[HISS] KSrBrI2 (space group Cmcm, orthorhombic), neutral vacancy on the I sublattice, periodic cell with 30 atoms: theoretical largest Eg near the Fermi energy = 3.588 eV, theoretical gap between the highest occupied and lowest unoccupied levels = 0.753 eV, total magnetic moment per cell = 1 μ_B, maximum local spin moment = 0.059 μ_B
[HSE06] Cd5S2Se3 (space group I-4m2), (100) surface, 8.5 Å film: valence band maximum below the vacuum level = 6.31 eV